## SrPtSi (#198), r²SCAN geometry
r2SCAN + spin-orbit coupling results
ballistic conductance per area (across the (001) plane): 0.164 ×10¹⁵ S/m²
ballistic conductance per area (across the (110) plane): 0.178 ×10¹⁵ S/m²
ballistic conductance per area (across the (111) plane): 0.186 ×10¹⁵ S/m²

## TlCu4Se3 (#123), r²SCAN geometry
r2SCAN + spin-orbit coupling results
ballistic conductance per area (across the (001) plane): 0.100 ×10¹⁵ S/m²
ballistic conductance per area (across the (100) plane): 0.289 ×10¹⁵ S/m²
ballistic conductance per area (across the (110) plane): 0.280 ×10¹⁵ S/m²
ballistic conductance per area (across the (101) plane): 0.273 ×10¹⁵ S/m²
ballistic conductance per area (across the (111) plane): 0.272 ×10¹⁵ S/m²

## La2Te5 (#63), relaxed using the r2SCAN functional, a the shortest axis and b the longest
LAK results
remark: without dispersion, so weakly bound layers or chains may lie too far apart
ballistic conductance per area (across the (111) plane): 0.341 ×10¹⁵ S/m²

## dizirconium silicide (#140)
TASK results
remark: not checked against measurements
ballistic conductance per area (across the (001) plane): 0.534 ×10¹⁵ S/m²
ballistic conductance per area (across the (100) plane): 0.286 ×10¹⁵ S/m²
ballistic conductance per area (across the (110) plane): 0.282 ×10¹⁵ S/m²
ballistic conductance per area (across the (101) plane): 0.463 ×10¹⁵ S/m²
ballistic conductance per area (across the (111) plane): 0.422 ×10¹⁵ S/m²
ballistic conductance per area (mean over all planes): 0.387 ×10¹⁵ S/m²

## Ir3Sn7 (Im-3m), r2SCAN structure
r2SCAN + spin-orbit coupling results
ballistic conductance per area (across the (001) plane): 0.0807 ×10¹⁵ S/m²
ballistic conductance per area (across the (110) plane): 0.0769 ×10¹⁵ S/m²
ballistic conductance per area (across the (111) plane): 0.0776 ×10¹⁵ S/m²

## Mg3Ni2Ga (Fd-3m), r2SCAN structure
PBEsol results
ballistic conductance per area (across the (001) plane): 0.478 ×10¹⁵ S/m²
ballistic conductance per area (across the (110) plane): 0.500 ×10¹⁵ S/m²
ballistic conductance per area (across the (111) plane): 0.475 ×10¹⁵ S/m²

## Heusler CuAuZn2 (#225), r²SCAN geometry
LAK results
remark: the lattice has imaginary phonons at 295 K in one or more functionals
ballistic conductance per area (across the (001) plane): 0.928 ×10¹⁵ S/m²
ballistic conductance per area (across the (110) plane): 0.911 ×10¹⁵ S/m²
ballistic conductance per area (across the (111) plane): 0.946 ×10¹⁵ S/m²

## Heusler Pd2ZrAl
HSE06 results
remark: not checked against measurements; the lattice has imaginary phonons at 295 K in one or more functionals
ballistic conductance per area (across the (001) plane): 0.590 ×10¹⁵ S/m²
ballistic conductance per area (across the (110) plane): 0.653 ×10¹⁵ S/m²
ballistic conductance per area (across the (111) plane): 0.698 ×10¹⁵ S/m²
ballistic conductance per area (mean over all planes): 0.654 ×10¹⁵ S/m²

## BaMgSi (#129), r²SCAN geometry
r2SCAN results
remark: its Fermi surface is small, so slight doping could change this greatly
ballistic conductance per area (across the (001) plane): 0.0346 ×10¹⁵ S/m²
ballistic conductance per area (across the (100) plane): 0.0571 ×10¹⁵ S/m²
ballistic conductance per area (across the (110) plane): 0.0544 ×10¹⁵ S/m²
ballistic conductance per area (across the (101) plane): 0.0515 ×10¹⁵ S/m²
ballistic conductance per area (across the (111) plane): 0.0525 ×10¹⁵ S/m²

## ScNiSi3 (Cmmm), r2SCAN structure, axes c < a < b
PBEsol results
ballistic conductance per area (across the (001) plane): 0.460 ×10¹⁵ S/m²
ballistic conductance per area (across the (100) plane): 0.483 ×10¹⁵ S/m²
ballistic conductance per area (across the (010) plane): 0.235 ×10¹⁵ S/m²
ballistic conductance per area (across the (110) plane): 0.476 ×10¹⁵ S/m²
ballistic conductance per area (across the (101) plane): 0.445 ×10¹⁵ S/m²
ballistic conductance per area (across the (011) plane): 0.454 ×10¹⁵ S/m²

## YNiAl (#189), r²SCAN geometry
PBEsol results
ballistic conductance per area (across the (0001) plane): 0.772 ×10¹⁵ S/m²
ballistic conductance per area (across the (10-10) plane): 0.444 ×10¹⁵ S/m²
ballistic conductance per area (across the (11-20) plane): 0.449 ×10¹⁵ S/m²
ballistic conductance per area (across the (10-11) plane): 0.724 ×10¹⁵ S/m²

## C54 titanium digermanide (#70), a < b < c axis setting
TASK results
remark: not checked against measurements
ballistic conductance per area (across the (001) plane): 0.473 ×10¹⁵ S/m²
ballistic conductance per area (across the (100) plane): 0.572 ×10¹⁵ S/m²
ballistic conductance per area (across the (010) plane): 0.490 ×10¹⁵ S/m²
ballistic conductance per area (across the (110) plane): 0.551 ×10¹⁵ S/m²
ballistic conductance per area (across the (101) plane): 0.540 ×10¹⁵ S/m²
ballistic conductance per area (across the (011) plane): 0.522 ×10¹⁵ S/m²

## Lu5Ge3 (P63/mcm), r2SCAN structure
PBEsol results
ballistic conductance per area (across the (0001) plane): 0.230 ×10¹⁵ S/m²
ballistic conductance per area (across the (10-10) plane): 0.184 ×10¹⁵ S/m²
ballistic conductance per area (across the (11-20) plane): 0.185 ×10¹⁵ S/m²
ballistic conductance per area (across the (10-11) plane): 0.218 ×10¹⁵ S/m²

## SrIrIn4 (#51), r2SCAN-relaxed structure, b < c < a
HSE06 results
ballistic conductance per area (across the (111) plane): 0.283 ×10¹⁵ S/m²

## ScCoB4 (#55), relaxed using the r2SCAN functional, c the shortest axis and b the longest
LAK results
ballistic conductance per area (across the (111) plane): 0.378 ×10¹⁵ S/m²

## Hf2Ga3 (#43), relaxed using the r2SCAN functional, c the shortest axis and b the longest
LAK results
ballistic conductance per area (across the (001) plane): 0.504 ×10¹⁵ S/m²
ballistic conductance per area (across the (100) plane): 0.362 ×10¹⁵ S/m²
ballistic conductance per area (across the (010) plane): 0.342 ×10¹⁵ S/m²
ballistic conductance per area (across the (110) plane): 0.355 ×10¹⁵ S/m²
ballistic conductance per area (across the (101) plane): 0.469 ×10¹⁵ S/m²
ballistic conductance per area (across the (011) plane): 0.483 ×10¹⁵ S/m²

## LuAlB4 (#65), relaxed using the r2SCAN functional, c the shortest axis and b the longest
HSE06 results
ballistic conductance per area (across the (111) plane): 0.435 ×10¹⁵ S/m²

## CaNiGeH (#129), r²SCAN geometry
HSE06 results
ballistic conductance per area (across the (001) plane): 0.0611 ×10¹⁵ S/m²
ballistic conductance per area (across the (100) plane): 0.606 ×10¹⁵ S/m²
ballistic conductance per area (across the (110) plane): 0.576 ×10¹⁵ S/m²
ballistic conductance per area (across the (101) plane): 0.548 ×10¹⁵ S/m²
ballistic conductance per area (across the (111) plane): 0.547 ×10¹⁵ S/m²

## MgAlSi (#62)
r2SCAN results
remark: not checked against measurements
ballistic conductance per area (across the (001) plane): 0.567 ×10¹⁵ S/m²
ballistic conductance per area (across the (100) plane): 0.276 ×10¹⁵ S/m²
ballistic conductance per area (across the (010) plane): 0.658 ×10¹⁵ S/m²
ballistic conductance per area (across the (110) plane): 0.580 ×10¹⁵ S/m²
ballistic conductance per area (across the (101) plane): 0.410 ×10¹⁵ S/m²
ballistic conductance per area (across the (011) plane): 0.622 ×10¹⁵ S/m²

## Ca2Au2Pb (P4/mbm), r2SCAN structure
PBEsol results
ballistic conductance per area (across the (001) plane): 0.488 ×10¹⁵ S/m²
ballistic conductance per area (across the (100) plane): 0.384 ×10¹⁵ S/m²
ballistic conductance per area (across the (110) plane): 0.382 ×10¹⁵ S/m²
ballistic conductance per area (across the (101) plane): 0.521 ×10¹⁵ S/m²
ballistic conductance per area (across the (111) plane): 0.526 ×10¹⁵ S/m²

## FeB-type TiSi (Pnma), r2SCAN structure, axes b < c < a
r2SCAN results
ballistic conductance per area (across the (001) plane): 0.231 ×10¹⁵ S/m²
ballistic conductance per area (across the (100) plane): 0.235 ×10¹⁵ S/m²
ballistic conductance per area (across the (010) plane): 0.249 ×10¹⁵ S/m²
ballistic conductance per area (across the (110) plane): 0.244 ×10¹⁵ S/m²
ballistic conductance per area (across the (101) plane): 0.238 ×10¹⁵ S/m²
ballistic conductance per area (across the (011) plane): 0.247 ×10¹⁵ S/m²

## zirconium disilicide (#63), relaxed using the r2SCAN functional, c the shortest axis and b the longest
r2SCAN results
ballistic conductance per area (across the (001) plane): 0.372 ×10¹⁵ S/m²
ballistic conductance per area (across the (100) plane): 0.329 ×10¹⁵ S/m²
ballistic conductance per area (across the (010) plane): 0.208 ×10¹⁵ S/m²
ballistic conductance per area (across the (110) plane): 0.325 ×10¹⁵ S/m²
ballistic conductance per area (across the (101) plane): 0.343 ×10¹⁵ S/m²
ballistic conductance per area (across the (011) plane): 0.367 ×10¹⁵ S/m²

## LiPd (P-6m2), r2SCAN structure
PBEsol results
ballistic conductance per area (across the (0001) plane): 0.258 ×10¹⁵ S/m²
ballistic conductance per area (across the (10-10) plane): 0.789 ×10¹⁵ S/m²
ballistic conductance per area (across the (11-20) plane): 0.832 ×10¹⁵ S/m²
ballistic conductance per area (across the (10-11) plane): 0.707 ×10¹⁵ S/m²

## MoAl12 (#204), r²SCAN geometry
r2SCAN results
ballistic conductance per area (across the (001) plane): 0.334 ×10¹⁵ S/m²
ballistic conductance per area (across the (110) plane): 0.349 ×10¹⁵ S/m²
ballistic conductance per area (across the (111) plane): 0.345 ×10¹⁵ S/m²

## YCu2Ge2 (#139), r²SCAN geometry
PBEsol results
ballistic conductance per area (across the (001) plane): 0.454 ×10¹⁵ S/m²
ballistic conductance per area (across the (100) plane): 0.434 ×10¹⁵ S/m²
ballistic conductance per area (across the (110) plane): 0.422 ×10¹⁵ S/m²
ballistic conductance per area (across the (101) plane): 0.440 ×10¹⁵ S/m²
ballistic conductance per area (across the (111) plane): 0.426 ×10¹⁵ S/m²

## YRhGa (#62), r²SCAN geometry, b < a < c setting
LAK results
ballistic conductance per area (across the (001) plane): 0.228 ×10¹⁵ S/m²
ballistic conductance per area (across the (100) plane): 0.454 ×10¹⁵ S/m²
ballistic conductance per area (across the (010) plane): 0.621 ×10¹⁵ S/m²
ballistic conductance per area (across the (110) plane): 0.614 ×10¹⁵ S/m²
ballistic conductance per area (across the (101) plane): 0.376 ×10¹⁵ S/m²
ballistic conductance per area (across the (011) plane): 0.556 ×10¹⁵ S/m²

## Bi3Se4 (R-3m), r2SCAN structure
HSE06 results
remark: without dispersion, so weakly bound layers or chains may lie too far apart
ballistic conductance per area (across the (0001) plane): 0.0937 ×10¹⁵ S/m²
ballistic conductance per area (across the (10-10) plane): 0.257 ×10¹⁵ S/m²
ballistic conductance per area (across the (11-20) plane): 0.268 ×10¹⁵ S/m²
ballistic conductance per area (across the (10-11) plane): 0.255 ×10¹⁵ S/m²

## NbRuB (#51), r2SCAN-relaxed structure, b < c < a
PBEsol results
ballistic conductance per area (across the (111) plane): 0.672 ×10¹⁵ S/m²

## Cs4Au7Sn2 (#166), r²SCAN geometry
r2SCAN + spin-orbit coupling results
ballistic conductance per area (across the (0001) plane): 0.181 ×10¹⁵ S/m²
ballistic conductance per area (across the (10-10) plane): 0.120 ×10¹⁵ S/m²
ballistic conductance per area (across the (11-20) plane): 0.117 ×10¹⁵ S/m²
ballistic conductance per area (across the (10-11) plane): 0.125 ×10¹⁵ S/m²

## Nb2B3 (#63), relaxed using the r2SCAN functional, c the shortest axis and b the longest
r2SCAN results
ballistic conductance per area (across the (001) plane): 0.810 ×10¹⁵ S/m²
ballistic conductance per area (across the (100) plane): 0.712 ×10¹⁵ S/m²
ballistic conductance per area (across the (010) plane): 0.561 ×10¹⁵ S/m²
ballistic conductance per area (across the (110) plane): 0.709 ×10¹⁵ S/m²
ballistic conductance per area (across the (101) plane): 0.733 ×10¹⁵ S/m²
ballistic conductance per area (across the (011) plane): 0.807 ×10¹⁵ S/m²

## YIrSn (#62), r²SCAN geometry, b < a < c setting
HSE06 results
ballistic conductance per area (across the (001) plane): 0.274 ×10¹⁵ S/m²
ballistic conductance per area (across the (100) plane): 0.476 ×10¹⁵ S/m²
ballistic conductance per area (across the (010) plane): 0.423 ×10¹⁵ S/m²
ballistic conductance per area (across the (110) plane): 0.467 ×10¹⁵ S/m²
ballistic conductance per area (across the (101) plane): 0.437 ×10¹⁵ S/m²
ballistic conductance per area (across the (011) plane): 0.396 ×10¹⁵ S/m²

## BaMg4Ge3 (P4/mmm), r2SCAN structure
r2SCAN + spin-orbit coupling results
remark: its Fermi surface is small, so slight doping could change this greatly
ballistic conductance per area (across the (001) plane): 0.0384 ×10¹⁵ S/m²
ballistic conductance per area (across the (100) plane): 0.0415 ×10¹⁵ S/m²
ballistic conductance per area (across the (110) plane): 0.0460 ×10¹⁵ S/m²
ballistic conductance per area (across the (101) plane): 0.0430 ×10¹⁵ S/m²
ballistic conductance per area (across the (111) plane): 0.0456 ×10¹⁵ S/m²